DFT results

FrNbF6 (R-3) was studied in DFT-PBEsol (remark: without LO-TO splitting), where its top optical phonon equals 657 cm-1.

Within PET-OMat-S (machine-learned potential), Ta2Rh2In (#139) (remark: without LO-TO splitting) is found to have a top optical phonon of 178 cm-1.